{"formula": "orthorhombic TiSi", "sg": "Pnma, #62", "case": "rhodium diffusing by the vacancy mechanism, Si-site substitution plus Si vacancy, b < c < a cell convention", "xc": "PBEsol on r2SCAN geometries", "remark": "not checked against measurements", "solute-vacancy binding energy (positive if they attract) [eV]": 0.31}
{"formula": "cubic TaC", "sg": "Fm3̄m, #225", "case": "bismuth diffusing by the vacancy mechanism, on the C sublattice, in a pair with one C vacancy", "xc": "optB86b-vdW on r2SCAN geometries", "remark": "not checked against measurements; may not be converged with the cell's size", "solute-vacancy binding energy (positive if they attract) [eV]": 0.54}
{"formula": "hexagonal Ti₂AlN", "sg": "P6₃/mmc, #194", "case": "scandium diffusing by the vacancy mechanism, on the Al sublattice, in a pair with one Al vacancy", "xc": "r²SCAN", "remark": "not checked against measurements", "solute-vacancy binding energy (positive if they attract) [eV]": 0.00}
{"formula": "TiTaN2", "sg": "I41/amd", "case": "In migration by the vacancy mechanism, an ordered alloy, on N's site, paired with a vacancy of N", "xc": "optB86b-vdW on r2SCAN geometries", "remark": "not checked against measurements", "solute-vacancy binding energy (positive if they attract) [eV]": 0.88}
{"formula": "cubic Mo₃Si", "sg": "Pm3̄n, #223", "case": "aluminum diffusing by the vacancy mechanism, on the Mo sublattice, in a pair with one Mo vacancy", "xc": "RPBE on r2SCAN geometries", "remark": "not checked against measurements", "solute-vacancy binding energy (positive if they attract) [eV]": 0.32}
{"formula": "cubic RuTi", "sg": "Pm3̄m, #221", "case": "tin diffusing by the vacancy mechanism, on the Ti sublattice, in a pair with one Ti vacancy", "xc": "optB86b-vdW on r2SCAN geometries", "remark": "not checked against measurements", "solute-vacancy binding energy (positive if they attract) [eV]": 0.05}
{"formula": "hexagonal Ti₃SiC₂", "sg": "P6₃/mmc, #194", "case": "magnesium diffusing by the vacancy mechanism, on the Si sublattice, in a pair with one Si vacancy", "xc": "RPBE on r2SCAN geometries", "remark": "not checked against measurements", "solute-vacancy binding energy (positive if they attract) [eV]": -0.03}
{"formula": "cubic PtAl₂", "sg": "Fm3̄m, #225", "case": "osmium diffusing by the vacancy mechanism, on the Al sublattice, in a pair with one Al vacancy", "xc": "RPBE on r2SCAN geometries", "remark": "not checked against measurements", "solute-vacancy binding energy (positive if they attract) [eV]": 0.95}